At the MACE-MPA-0 (machine-learned potential) level, Ga2Cu4PtNi5 in No. 12 shows a formation energy of -0.19 eV/atom.
According to HISS, zinc metaborate in No. 15 has an electron effective mass of 0.61 m_e.
According to MACE-MPA-0 (machine-learned potential), GaCo5 in No. 65 has a volume of 11.4 Å³/atom.
According to r²SCAN, Sn2NiFeNb2 in No. 122 (remark: without LO-TO splitting) has a highest zone-center phonon of 289 cm-1.
At the GGA-PBEsol level, NbAl2Mn3 in P4/mmm (on the lattice of HfAl2Mn3) (remark: doubtful: it relaxed to a cell whose proportions differ from the given one's by over 8%) shows a density of states within about 0.2 eV of the Fermi level of 0.897 states/eV per atom, a spin polarisation near the Fermi level of -73.25 % and a largest spin moment on one atom of 2.196 μB.
According to r²SCAN, ZnHf5 in No. 189 has a density of 12.65 g/cm³, a mean distance to the nearest neighbour of 3.034 Å, a lattice constant a of 5.399 Å, a lattice constant c of 4.982 Å and a mean distance from the Hf site to its 12 nearest neighbours of 3.100 Å.
According to PBEsol+DMFT, AuNiZn4 in No. 123 (lattice fixed to that of Pt4NiAu) has a largest lasting moment of a d shell in the paramagnet of 0.062 μB, a largest instantaneous moment of a d shell of 0.894 μB and a mass enhancement of the quasiparticles of 1.138.
At the HSE level, Ac2AlInTe4 in Pm shows a calculated band gap of 1.54 eV.